Crystal; Symmetry; Functional; Remark; Formation enthalpy [eV/atom]
TiAg3; Fm-3m, cubic; LDA; -; 0.05
C18H10Cl2Sb2; P21/c, monoclinic; LDA; doubtful: it includes the strain energy of another functional's geometry; 0.21
TiNiCuAl; P-3m1, trigonal; r²SCAN; -; -0.44
TlGeP; P3m1, trigonal; GGA-PBEsol; -; 0.15
Zn4SeSTe2; Aem2; PET-OMat-S (machine-learned potential); -; -0.59
CrNi2Te4; C2/m, monoclinic; r²SCAN; doubtful: it includes the strain energy of another functional's geometry; -0.21
MnFe5Ga6; Immm, orthorhombic; GGA-PBEsol; not the ground state; -0.11
SnZn4Se5; I4/mmm, tetragonal; GAM; doubtful: it includes the strain energy of another functional's geometry; -0.09